First-principles data

We ran transition-state theory with Eckart tunneling on CCSD(T)//ωB97X-D3(BJ) on the homogeneous gas-phase protolytic reaction between Ir(OH)2F4 and H2O producing Ir(OH)3F3 and HF (remark: the same calculation in ωB97M-V missed its lab check on rates; strong spin-orbit coupling is left out; its basis overbinds saddles with such heavy atoms, so the barrier is probably too low) and found that its log10 of the rate constant in cm³ molecule⁻¹ s⁻¹ (100 °C, high-pressure limit) is -35.3, its log10 of the rate constant in cm³ molecule⁻¹ s⁻¹ (200 °C, high-pressure limit) is -30.5, its log10 of the rate constant in cm³ molecule⁻¹ s⁻¹ (300 °C, high-pressure limit) is -27.3 and its log10 of the rate constant in cm³ molecule⁻¹ s⁻¹ (400 °C, high-pressure limit) is -25.1.